According to DFT-LDA, Co8RhNi (P4/m, no. 83) (remark: doubtful: it includes the strain energy of another functional's geometry) has an energy of mixing from RhCo4 and NiCo4 in the I4/m structure of 4.185 meV/atom.